Compound	Symmetry	System	Method	Remark	Result
UFeAs$_2$	No. 129	-	PBEsol	-	mean density of states in a window of roughly ±0.2 eV centred on E$_F$ 1.494 states/eV per atom; spin polarization near E$_F$ 21.43 %; largest local magnetic moment (spin contribution) 0.412 Bohr magnetons
LaO$_2$	No. 225	-	r²SCAN	-	volumetric mass density 5.999 g/cc; ⟨d$_{NN}$⟩ 2.486 Å; lattice parameter along the a axis 5.741 Å; average O-site bond length (4 nearest neighbors) 2.486 Å
C$_{10}$H$_{14}$O$_4$Ni	No. 2	-	CAM-B3LYP	-	calculated band gap E$_g$ 6.95 eV
InGa$_3$N$_4$	No. 160	+3% shear strain between [0001] and [1-100]	PET-OMat-S+D3(BJ) (machine-learned potential)	-	strain energy per atom 2.678 meV/atom; shear stress component 2.273 GPa
PbH4	C2/c	at 2 GPa	evGW@r2SCAN	-	calculated minimum direct band gap 6.512 eV
PtPd$_3$P	No. 12	+1% biaxial strain in the (001) plane	mBEEF	-	V/N 14.9 Å³/atom
MgHgZn$_3$S$_5$	No. 44	-	rSCAN	-	electron effective mass m* 0.20 m₀
Cs$_2$BaSrTe$_2$F$_2$	No. 99	at 6 GPa	SCAN0	-	calculated minimum direct band gap 2.590 eV
CCl$_4$ (tetrachloromethane)	No. 36	-	HSE06+BSE	-	E$_B$ of the lowest-lying direct exciton 3.027 eV; BSE refractive index at 589 nm 1.712
Au$_2$Al$_2$SeS$_3$	No. 5	-	r²SCAN	-	electron effective mass m* 0.35 m₀
RuCs2Cl5Br	I4mm, no. 107	-	PET-OMat-S (machine-learned potential)	without LO-TO splitting	maximum zone-center phonon frequency (no LO-TO splitting) 305 cm^-1
Fe$_2$Pt$_3$Pd$_2$	No. 12	spins parallel	AM05	-	net magnetic moment μ 1.03 μB per atom